Simulation summary

HSE06 + SOC predicts that the junction between GaSb and In₀.₅₆₂₅Al₀.₄₃₇₅As₀.₉₃₇₅Sb₀.₀₆₂₅ grown on In₀.₅₆₂₅Al₀.₄₃₇₅As₀.₉₃₇₅Sb₀.₀₆₂₅(001) has an electron barrier from GaSb into In₀.₅₆₂₅Al₀.₄₃₇₅As₀.₉₃₇₅Sb₀.₀₆₂₅ of -0.499 eV, a hole barrier from GaSb into In₀.₅₆₂₅Al₀.₄₃₇₅As₀.₉₃₇₅Sb₀.₀₆₂₅ of 0.973 eV, a calculated band gap of GaSb of 0.684 eV and a calculated band gap of In₀.₅₆₂₅Al₀.₄₃₇₅As₀.₉₃₇₅Sb₀.₀₆₂₅ of 1.16 eV.